DFT results

When In_Ge substitutional impurity at the NiGe(101)∥Ge(111) interface (1.79×10¹⁴ atoms/cm²) is calculated with r²SCAN (remark: an idealized interface; this method failed its lab check), the energy relative to the main interface site (in place of Ge, in the interior of Ge) is 1.13 eV, the energy relative to the main interface site (in place of Ge, in the sixth atomic layer of Ge) is 1.08 eV, the energy relative to the main interface site (in place of Ge, in the third atomic layer of Ge) is 0.87 eV, the energy relative to the main interface site (in place of Ge, in the first atomic layer of Ge) is 0.72 eV, the energy relative to the main interface site (in place of Ge, in the first atomic layer of NiGe) is 0.00 eV and the energy relative to the main interface site (in place of Ge, in the second atomic layer of NiGe) is 0.31 eV.

We ran r²SCAN on Sn in place of Ge or Si at the interface of Ge on Si0.25Ge0.75(001) (1.59×10¹⁴ per cm²) (remark: the alloy is an ordered stand-in) and found that its energy relative to the main interface site (in place of Ge, in the interior of Si0.25Ge0.75) is 0.02 eV, its energy relative to the main interface site (in place of Si, in the interior of Si0.25Ge0.75) is 0.02 eV, its energy relative to the main interface site (in place of Si, in the sixth atomic layer of Si0.25Ge0.75) is 0.02 eV, its energy relative to the main interface site (in place of Ge, in the third atomic layer of Si0.25Ge0.75) is 0.01 eV, its energy relative to the main interface site (in place of Ge, in the second atomic layer of Si0.25Ge0.75) is 0.01 eV and its energy relative to the main interface site (in place of Ge, in the first atomic layer of Si0.25Ge0.75) is 0.03 eV.

We ran HSE on Te_N at the AlN/GaN(0001) interface (2.85×10¹⁴ atoms/cm²) and found that its energy relative to the main interface site (in place of N, in the interior of GaN) is 0.01 eV, its energy relative to the main interface site (in place of N, in the fourth atomic layer of GaN) is 0.00 eV, its energy relative to the main interface site (in place of N, in the second atomic layer of GaN) is 0.08 eV and its energy relative to the main interface site (in place of N, in the interior of AlN) is 1.13 eV.

We ran r²SCAN on Se_Si substitutional impurity at the MoSi2(001)∥Si(110) interface (1.59×10¹⁴ atoms/cm²) (remark: the contact is strongly strained; an idealized interface; this method failed its lab check) and found that its energy relative to the main interface site (in place of Si, in the interior of Si) is 1.47 eV, its energy relative to the main interface site (in place of Si, in the fifth atomic layer of Si) is 1.32 eV, its energy relative to the main interface site (in place of Si, in the second atomic layer of Si) is 0.34 eV, its energy relative to the main interface site (in place of Si, in the first atomic layer of Si) is 0.00 eV and its energy relative to the main interface site (in place of Si, in the interior of MoSi2) is 1.57 eV.